Compound; Case; Functional; Remark; Molecular adsorption energy (negative if bound) [eV]
amorphous HfO2 with adsorbed O-Ru(C6H6)(chd·H)* (OH density 6.7 per nm²) from the addition of Ru(C6H6)(chd) to O-H* with no gas-phase byproduct; H2 adsorbed, lateral cell area: 1.19 nm²; optB88-vdW//r2SCAN+rVV10; "not checked against measurements; one patch of a glass that a learned potential made"; -0.16